DFT results

According to HSE, Cs$_{2}$MoOI$_{5}$ in I4mm, tetragonal (remark: not the ground state) has a magnetic moment of 0.11 μB/atom. According to optPBE-vdW, V3S5Se in P3m1 has a magnetic moment of 0.29 μB/atom. At the r2SCAN-L level, MnPdNi$_{2}$ in P4/mmm, tetragonal shows a magnetic moment of 1.32 μB/atom. According to GGA-PBEsol, AgMnO$_{2}$ in C2/m, monoclinic (+2% biaxial (100) strain at constant perpendicular cell length) (remark: not the ground state) has a magnetic moment of 0.99 μB/atom.